Simulation summary

Compound & Space group & Case & Functional & Result \\
\hline
KRbLiHgF6 & P42/mmc & - & PBEsol & DOS within ~0.4 eV of EF 0.450 states/eV per atom; energy difference ΔE with respect to the F-43m ordered configuration -0.888 meV atom⁻¹ \\
strontium nickel oxide (Sr2NiO4) & I4/mmm & spins alternating (001) planes & r2SCAN & DOS within ~0.4 eV of EF 0.846 states/eV per atom; largest on-site spin moment 0.427 Bohr magnetons \\
Hf-Co-Cu-Au compound Hf6Co4Cu5Au & Amm2 & -2.4% uniaxial strain along [001] & r2SCAN+rVV10 & DOS within ~0.4 eV of EF 0.701 states/eV per atom; energy relative to the unstrained structure 4.273 meV atom⁻¹; uniaxial normal stress (compression negative) -3.403 GPa \\
Mn-Ir-Cu-Ga compound MnIr4CuGa2 & P4/mmm & - & PBEsol & DOS within ~0.4 eV of EF 0.624 states/eV per atom; largest on-site spin moment 3.053 Bohr magnetons \\
IrGa2O6 & Pnnm & +1% uniaxial strain along [100] & r2SCAN & DOS within ~0.4 eV of EF 0.456 states/eV per atom; energy relative to the unstrained structure 0.190 meV atom⁻¹; uniaxial normal stress (compression negative) 0.905 GPa \\
Zr-Cu-Fe-Ni compound Zr8Cu2FeNi & P422 & +5.4% shear strain between [001] and [110] & PBEsol & DOS within ~0.4 eV of EF 1.203 states/eV per atom; energy relative to the unstrained structure 4.361 meV atom⁻¹; stress in shear 1.470 GPa \\
titanium niobium cobalt germanide (Ti2NbCo4Ge4) & Immm & +1.5% biaxial strain in the (010) plane & r2SCAN & DOS within ~0.4 eV of EF 0.708 states/eV per atom; energy relative to the unstrained structure 6.368 meV atom⁻¹; mean in-plane stress σ∥ (positive = tensile) 4.915 GPa \\
Ti4S2Se5Te & P3m1 & - & optPBE-vdW & DOS within ~0.4 eV of EF 0.434 states/eV per atom \\
Mn2Co3Si & P63/mmc & - & SCAN & DOS within ~0.4 eV of EF 0.612 states/eV per atom; spin polarization near the Fermi level -40.22 %; largest on-site spin moment 3.730 Bohr magnetons \\
Ni-Pd-Al compound Ni7PdAl4 & Pm & - & LDA & DOS within ~0.4 eV of EF 0.577 states/eV per atom \\
Y2V2O7 & Fd-3m & +2.25% biaxial strain in the (111) plane, other dimensions held & r2SCAN & DOS within ~0.4 eV of EF 0.228 states/eV per atom; spin polarization near the Fermi level 99.97 %; largest on-site spin moment 1.042 Bohr magnetons; energy relative to the unstrained structure -11.43 meV atom⁻¹; mean in-plane stress σ∥ (positive = tensile) 9.294 GPa \\
Pu2C3-type Y2C3 & - & - & HSE06 & DOS within ~0.4 eV of EF 0.242 states/eV per atom \\
rubidium cobalt fluoride (Rb2CoF4) & I4/mmm & spins alternating (001) planes & PBEsol & DOS within ~0.4 eV of EF 0.512 states/eV per atom; largest on-site spin moment 2.615 Bohr magnetons; energy difference ΔE relative to the calculation started from ferromagnetic (FM) order -0.88 meV per Co atom \\
Mn-Rh-Ga compound MnRh5Ga6 & Immm & on the lattice of MnCo5Ga6 & PBEsol & DOS within ~0.4 eV of EF 0.316 states/eV per atom \\
lanthanum iridium oxide (La4IrO7) & C2/m & at 8 GPa & r2SCAN & DOS within ~0.4 eV of EF 0.203 states/eV per atom \\
HfMnRhFe & P-42m & - & r2SCAN & DOS within ~0.4 eV of EF 0.896 states/eV per atom; spin polarization near the Fermi level -61.33 %; largest on-site spin moment 3.756 Bohr magnetons \\
Nb6Fe7 & R-3m & at 2 GPa & PBEsol & DOS within ~0.4 eV of EF 1.196 states/eV per atom; spin polarization near the Fermi level -7.27 %; largest on-site spin moment 1.205 Bohr magnetons \\
Mg4Pd3Cu & Cmmm & - & r2SCAN+D3(BJ)+SOC & DOS within ~0.4 eV of EF 0.338 states/eV per atom \\
MoRh & Pmma & - & r2SCAN & DOS within ~0.4 eV of EF 0.653 states/eV per atom \\
Zr-Pt-Zn-Hg compound Zr8Pt4Zn3Hg & Immm & +1.5% biaxial strain in the (001) plane & r2SCAN & DOS within ~0.4 eV of EF 0.825 states/eV per atom; energy relative to the unstrained structure 3.628 meV atom⁻¹; mean in-plane stress σ∥ (positive = tensile) 2.473 GPa \\
Ag-Sn-Bi compound AgSnBi & P-43m & - & PBEsol & DOS within ~0.4 eV of EF 0.505 states/eV per atom; highest Γ-point phonon frequency of the simulation cell 135.2 cm-1 \\
Mn-Co-Pd-Ni compound MnCoPd2Ni8 & P-1 & +0.8% biaxial strain in the (001) plane & PBEsol & DOS within ~0.4 eV of EF 1.349 states/eV per atom; spin polarization near the Fermi level -49.80 %; largest on-site spin moment 3.310 Bohr magnetons; energy relative to the unstrained structure 1.780 meV atom⁻¹; mean in-plane stress σ∥ (positive = tensile) 3.040 GPa \\
tungsten molybdenum germanide (W4MoGe3) & I4/mcm & - & HSE06 & DOS within ~0.4 eV of EF 0.449 states/eV per atom \\
Al6PSb5 & Pmmm & - & r2SCAN & DOS within ~0.4 eV of EF 0.457 states/eV per atom \\
AgPAsN & C2 & - & LAK & DOS within ~0.4 eV of EF 0.041 states/eV per atom \\
gold indium bismuth antimonide (Au9In3Bi2Sb) & R3 & at 2 GPa & MN15-L & DOS within ~0.4 eV of EF 0.322 states/eV per atom \\
AgSbSe2 & P4mm & - & rev-vdW-DF2 & DOS within ~0.4 eV of EF 0.281 states/eV per atom \\
TaMoN2 & P-3m1 & - & AM05 & DOS within ~0.4 eV of EF 0.371 states/eV per atom \\
Cr-Co-Pt compound CrCoPt6 & P4mm & -1% biaxial strain in the (001) plane & HSEsol & DOS within ~0.4 eV of EF 0.623 states/eV per atom; largest on-site spin moment 3.492 Bohr magnetons \\
Ni3AlAg2Cu9 & Cm & - & HSE06 & DOS within ~0.4 eV of EF 0.257 states/eV per atom; spin polarization near the Fermi level -10.69 %; largest on-site spin moment 0.698 Bohr magnetons \\
Ba2ZrBiO6 & P21/c & - & TASK & DOS within ~0.4 eV of EF 0.191 states/eV per atom \\
Ta-Ti-Nb compound Ta2TiNb12 & I4/m & -1.5% uniaxial strain along [001] & r2SCAN+D3(BJ) & DOS within ~0.4 eV of EF 1.379 states/eV per atom \\